Simulation summary

Within DD-PBE0 on HSE06 geometries, an Al-on-Zr substitution in monoclinic zirconia (P21/c) (charge 0, spin 1/2, about C1 symmetry, nucleus: Zr with 7 O at 2.03 to 2.34 Å, 2.34 Å from the atom with the most spin) (remark: a lower, rearranged state exists; the isotropic part is numerically unsure by about 3 MHz; the isotropic part lacks core polarization) is found to have a ⁹¹Zr Fermi contact term A_iso of 8.90 MHz.